DFT results

cubic Ti4Co7Ge6 (Im-3m, #229), point defect Ir(Ge), 1/12 substitution / r2SCAN+rVV10 / substitutional energy: 0.88 eV
Hf2Ta2CN3 (P-3m1), (11-20) surface, 7.7 Å film / DFT-r2SCAN / near-Fermi-level density of states (DOS, window half-width ≈ 0.2 eV): 0.443 states/eV per atom
MgPt2Al (I4/mmm), (100) surface, 8.2 Å film / HSE03+SOC / near-Fermi-level density of states (DOS, window half-width ≈ 0.2 eV): 0.328 states/eV per atom
(110)-oriented tetragonal ScZrRuAg surface (P4mm, #99), thickness t = 6.7 Å / DFT-r2SCAN / specific surface energy: 1.49 J/m²
tetragonal Co4Pt5Cu (P4/mmm, #123), point defect Fe(Co) (site 2 of 2), with 25% iron / DFT (LDA) / near-Fermi-level density of states (DOS, window half-width ≈ 0.4 eV): 1.115 states/eV per atom / spin polarisation in the vicinity of the Fermi level: -41.27 % / total spin magnetic moment of the cell: 9.957 μB / largest atomic spin magnetic moment: 2.784 μB
monoclinic CoAgCu (C2/m, #12) / DFT-PBEsol / net spin moment: 0.53 μB per atom
monoclinic Ba2Zn4SiGe3O14 (Pm, #6) / DFT-HSE06 / theoretical band-gap energy: 4.73 eV
tetragonal WIrRhAl (I4/mmm, #139) / DFT-r2SCAN / bulk modulus K: 282 GPa
monoclinic GdBiO3 (Cm, #8), point defect N(O) (site 4 of 4), with 16.7% nitrogen / PBEsol+SOC / total spin magnetic moment of the cell: 14.9 μB / largest atomic spin magnetic moment: 6.736 μB / maximum magnitude of the site-projected orbital moment: 0.019 μB
InGa5P3Sb3 (P1) / DFT (LDA) / theoretical HOMO-LUMO energy gap ΔEHL: 0.090 eV
Ir2Rh7 (P-31m) / DFT (LDA) / near-Fermi-level density of states (DOS, window half-width ≈ 0.2 eV): 1.234 states/eV per atom
trigonal NiPtBi2 (P-3m1, #164) / MACE-MPA-0 (machine-learned potential) / volume per atom: 21.6 A^3/atom
BaSrIn (F-43m), (110) surface, 14.4 Å film / DFT-r2SCAN / near-Fermi-level density of states (DOS, window half-width ≈ 0.2 eV): 1.465 states/eV per atom
trigonal Al3BN2P2 (P3m1, #156) / rev-vdW-DF2 / near-Fermi-level density of states (DOS, window half-width ≈ 0.2 eV): 0.048 states/eV per atom
monoclinic GaCl (gallium(I) chloride) (C2/m, #12), sheet, 1 monolayer / MS0 / electron affinity: 3.72 eV
trigonal In3PSb2 (P3m1, #156), point defect Sn(P) (site 2 of 2), 1/6 substitution / DFT-HSE06 / theoretical largest gap near EF: 0.229 eV / theoretical HOMO-LUMO energy gap ΔEHL: 0.000 eV
orthorhombic Pb3ZnSSe3 (Amm2, #38) / DFT-PBEsol / ρ_calc: 7.417 g cm⁻³ / average nearest-neighbour interatomic distance: 2.644 Å / unit cell dimension a: 4.204 Å / b: 11.41 Å / unit-cell edge length c: 8.926 Å / mean Se NN distance: 2.542 Å
hexagonal WNi7 (P-6m2, #187), neutral point defect V(Ni) (site 3 of 3), cell size N_atoms = 24 / HISS (remark: doubtful: the average over energy may be far from the value at the Fermi level itself, and can even change the other way) / near-Fermi-level density of states (DOS, window half-width ≈ 0.4 eV): 0.497 states/eV per atom
tetragonal Mn6GeSi (P4/mmm, #123) / r2SCAN+rVV10 / near-Fermi-level density of states (DOS, window half-width ≈ 0.4 eV): 0.673 states/eV per atom / spin polarisation in the vicinity of the Fermi level: -33.33 % / largest atomic spin magnetic moment: 3.317 μB
rock-salt magnesium selenide, point defect Sn(Mg), 1/27 substitution / DFT-r2SCAN / substitutional energy: 2.65 eV
SmRh (Pm-3m) / PBEsol+DMFT / maximum dynamically screened moment of a d shell in the paramagnetic state: 0.099 μB / largest instantaneous d-electron local moment: 1.199 μB
H-type lanthanum pyrosilicate (P-1, #2) / MACE-MPA-0 (machine-learned potential) / E_form: -3.40 eV/atom
hexagonal CsBrCl2 (cesium bromodichloride) (P63/mmc, #194) / DFT-r2SCAN / theoretical band-gap energy: 2.88 eV
(110)-oriented tetragonal RhPdZnGa surface (P4mm, #99), thickness t = 12.9 Å / TASK / near-Fermi-level density of states (DOS, window half-width ≈ 0.2 eV): 0.260 states/eV per atom
orthorhombic MnPt3Cu (Cmcm, #63) / DFT-PBEsol (remark: not the ground state) / volume per atom: 13.8 A^3/atom
Al8Ge (I4/mmm), neutral Al vacancy (next to 11 Al and 1 Ge), 27-atom cell / DFT-r2SCAN (remark: doubtful) / near-Fermi-level density of states (DOS, window half-width ≈ 0.4 eV): 0.391 states/eV per atom
InAl4As4Sb (Cm) / DFT-HSE06 / unit cell dimension a: 7.172 Å / b: 4.142 Å / unit-cell edge length c: 17.11 Å / ρ_calc: 4.250 g cm⁻³ / average nearest-neighbour interatomic distance: 2.494 Å / mean bond length at the In site for 4-fold coordination: 2.599 Å
(100)-oriented tetragonal Ta4Co5 surface (I4/mmm, #139), thickness t = 16.0 Å / DFT-HSE06 / theoretical band-gap energy: 0.00 eV
monoclinic Ge4SeS3 (Pm, #6) / DFT-PBEsol / volume per atom: 19.9 A^3/atom
Cd4Hg2SeTe5 (P3m1) / DFT-HSE06 / unit cell dimension a: 4.596 Å / unit-cell edge length c: 22.46 Å
monoclinic Ta3NbAs4Se4 (C2, #5) / DFT-r2SCAN / near-Fermi-level density of states (DOS, window half-width ≈ 0.4 eV): 0.480 states/eV per atom
trigonal CaAuAs (P31m, #157), point defect S(As) (next to 3 Au and 6 Ca), 1/9 substitution / DFT-HSE06 / theoretical largest gap near EF: 0.431 eV / theoretical HOMO-LUMO energy gap ΔEHL: 0.000 eV